DFT results

formula & space group & system & method & remark & result \\
\hline
SbVC2 & R3m & - & PBE+D3(BJ) & - & volume 16 A^3/atom \\
Pt4S4Se3Te & P3m1 & - & PET-OMat-S (machine-learned potential) & doubtful: it includes the strain energy of another functional's geometry & ΔH_f 0.1 eV per atom \\
ordered Hf0.5Zr0.5O2 & Pc & - & LAK & doubtful: it includes the strain energy of another functional's geometry & ΔH_f -3.9 eV per atom \\
ordered GaTe0.25Se0.5S0.25 & P3m1 & - & PBE+D3(BJ) & - & reciprocal of the direction-averaged inverse hole effective mass 0.339 mₑ \\
Hg2ZnTe3 & C2 & +0.5% uniaxial strain along [100] & PBE & doubtful & reciprocal of the direction-averaged inverse hole effective mass 0.502 mₑ \\
sulvanite Cu3NbSe4 & P-43m & - & r2SCAN & without LO-TO splitting & highest Γ-point phonon frequency 316 cm^-1 \\
TiGeO4 & P-4m2 & - & revPBE & - & ΔH_f -2.0 eV per atom \\
Y3In2Al2GaN8 & Cm & +1.2% uniaxial strain along [100] & r2SCAN & - & reciprocal of the direction-averaged inverse hole effective mass 1.282 mₑ; total energy per atom referenced to zero strain 1.260 meV per atom; tension-positive uniaxial stress 2.820 GPa \\
Nb4CN3 & Pmm2 & +2.25% shear strain between [100] and [001] & TPSS & - & DOS near E_F (about ±0.4 eV) 0.317 states/eV per atom; total energy per atom referenced to zero strain 3.553 meV per atom; shear component of the stress tensor 4.551 GPa \\
W2MoN3 & R32 & R32 order with 42% unlike pairs & PBE & doubtful: it includes the strain energy of another functional's geometry & energy relative to the R32 ordering with 67% unlike pairs -7.367 meV per atom \\
ZnSnO2 & P4mm & - & LDA & - & volume 16 A^3/atom \\
PdSb2 & C2/c & -3.6% biaxial strain in the (001) plane & r2SCAN & - & theoretical E_g^dir 0.238 eV \\
GeSnSi2O8 & P3 & - & HSE06@PBE & - & theoretical E_g^dir 4.583 eV \\
NaSi & Pm-3m & - & PET-MAD-S 1.6 (machine-learned potential) & - & ΔH_f 0.5 eV per atom \\
CuPt-ordered Ga0.5Al0.5As & - & +1.5% uniaxial strain along [0001] & PET-OMat-S+D3(BJ) (machine-learned potential) & - & total energy per atom referenced to zero strain 1.944 meV per atom; tension-positive uniaxial stress 1.848 GPa \\
BaSi & Cmcm & - & AM05 & - & total density of states (TDOS) at E_F 0.327 states/eV per atom \\
TaMoN2 & P4/mmm & - & PBEsol & - & volume 10 A^3/atom \\
ordered Ba0.5Sr0.5ZrO3 & P4/mmm & +2.4% uniaxial strain along [001] & PBE & - & CBM effective mass 0.52 mₑ \\
Ca2ScVO6 & I4/m & -2% biaxial strain in the (001) plane & r2SCAN+rVV10 & doubtful & CBM effective mass 1.09 mₑ \\
tetradymite-type Sb2SeTe2 & R-3m & - & RPBE+D3 & doubtful: it includes the strain energy of another functional's geometry & ΔH_f -0.2 eV per atom \\
HfVSiGe & Pmm2 & +3.6% biaxial strain in the (001) plane & r2SCAN & - & DOS near E_F (about ±0.2 eV) 0.418 states/eV per atom \\
ordered Sc0.4In0.4Al0.2N & R3m & -0.75% uniaxial strain along [0001] & PBEsol & - & mean lateral strain ε_lat 0.150 % \\
In3NAs2 & Imm2 & +2% biaxial strain in the (001) plane & PBEsol & - & theoretical VBM–CBM gap 0.0 eV \\
Si2CO6 & C2 & - & RPBE & - & theoretical VBM–CBM gap 6.7 eV \\
ReWTe4 & P-6m2 & - & rev-vdW-DF2 & - & DOS near E_F (about ±0.2 eV) 0.575 states/eV per atom \\
Ag2GeO3 & Cmc21 & - & PBEsol & - & volume 14 A^3/atom \\
ScGe2SbSe5 & P3m1 & - & LDA & - & volume 23 A^3/atom \\
ordered Mg0.5Cd0.25Zn0.25O & P4mm & +1.6% uniaxial strain along [110] & PBEsol & - & a 3.125 angstrom; c-axis length 8.732 angstrom; density ρ 5.657 g cm⁻³; average nearest-neighbour interatomic distance 2.088 angstrom; minimum first-shell coordination distance d_min of O 2.028 angstrom; first-shell O bond distance (max.) 2.364 angstrom \\
KBaZrNbO6 & F-43m & +0.8% biaxial strain in the (001) plane & SevenNet-0 (machine-learned potential) & - & volume 15 A^3/atom \\
Ti3YN & Pm-3m & - & PBEsol & - & ΔH_f -0.6 eV per atom \\
NbSnS3Se & P3m1 & - & PBE & - & theoretical VBM–CBM gap 0.0 eV \\
ZrNiGe2 & Pmn21 & -2% biaxial strain in the (010) plane & PBEsol & - & DOS near E_F (about ±0.2 eV) 0.373 states/eV per atom; total energy per atom referenced to zero strain 8.777 meV per atom; average in-plane stress (tensile positive) -4.329 GPa \\